Calculated properties

According to DD-RSH-CAM, interstitial Zn in In3AlAs4 [P-43m] (an ordered alloy) has a nearest-neighbour distance dNN of Zn (neighbour: As), charge +2 of 2.55 Å.